Computed values

* α-cristobalite SiO2(101) with 4.9 single silanols per nm², reaction In-O-H* + Sn(NMe2)4 → In-O-Sn(NMe2)3* + HNMe2 (next cycle's ligand exchange; following O-H* + InMe3 → O-InMe2* + CH4 and then O-InMe2* + H2O → O-InMe(OH)* + CH4 and then O-InMe(OH)* + H2O → O-In(OH)2* + CH4; the grafted In is bonded to one O and one OH of the surface), 1.63 nm² cell: HSE06-D3(BJ)//r2SCAN+rVV10 (remark: the starting surface has a lower form) computed thin-slab band gap including surface states before the reaction 6.17 eV, highest occupied orbital energy E_HOMO of the unreacted slab (vacuum level at zero) -8.52 eV, pre-reaction slab LUMO (vs. vacuum) -2.35 eV, computed HOMO–LUMO gap of the thin slab at the TS (including surface states) 4.24 eV, computed E_gap (thin slab, incl. surface states, after reaction, any gas product removed) 4.31 eV, vacuum-aligned highest occupied eigenvalue of the slab in the final state without any gas-phase product -5.88 eV